When wurtzite AlN with Zn on 16.7% of the cation sites and Hf on 16.7% of the cation sites (stress-free, one quasi-random Al32Zn8Hf8N48 cell, single domain) is calculated with HSE06 (remark: not checked against measurements), the piezoelectric constant e33 is 2.11 C/m², the piezoelectric constant e31 is -0.64 C/m², the piezoelectric constant e15 is -0.29 C/m² and the piezoelectric constant e31,f of a clamped film is -1.63 C/m².
When Ta,N-codoped polar orthorhombic Hf0.5Zr0.5O2 (Pca2₁) with Ta on 6.25% of cation sites and N on 3.12% of anion sites (fully relaxed (zero stress), one Hf15Zr15Ta2O62N2 SQS realization, single ferroelectric domain, Voigt axes 1 ∥ long lattice vector and 3 ∥ P counted from fluorite) is calculated with r2SCAN+rVV10 (remark: not checked against measurements), the piezoelectric constant e33 is -1.42 C/m², the piezoelectric constant e31 is -1.77 C/m², the piezoelectric constant e32 is -1.67 C/m², the piezoelectric constant e15 is -0.31 C/m² and the piezoelectric constant e24 is 0.70 C/m².